Computed values

Formula & Case & Functional & Remark & ¹⁷O quadrupolar coupling constant C_Q [MHz] \\
\hline
amorphous form of InGaZnO$_{4}$ & O atom (bonded to 2 In and 1 Zn; 2.91 Å from the defect) at an O vacancy (charge 0; the missing O was bonded to 2 In, 1 Ga and 1 Zn; nearest metals In at 1.8 Å, Zn at 1.9 Å, Ga at 2.2 Å, In at 2.7 Å and Zn at 3.2 Å) & HSE06 on r2SCAN geometries & such values missed their lab check; a learned potential made the glass & 5.56 \\